Computed values

Q: What does WC give for NaAgF6 (space group R-3)?
A: The calculated maximum bandgap in the neighbourhood of the Fermi energy is 1.619 eV and the calculated energy gap between occupied and unoccupied states is 1.619 eV.

Task: estimate the HSE06 result for a substitutional sodium impurity at the germanium site (Na(Ge)) in ilmenite-type ZnGeO3 (space group R-3) (1-in-8 replacement) (remark: doubtful).
Answer: calculated maximum bandgap in the neighbourhood of the Fermi energy 1.981 eV